First-principles data

1. HfTaC2 (P4/mmm): r²SCAN Debye temperature ΘD from the average sound velocity 581.8 K